DFT (r2SCAN) run on N3Sc2Ti4Zn3 [C2/c, no. 15] finished: volume = 13.6 Å³/atom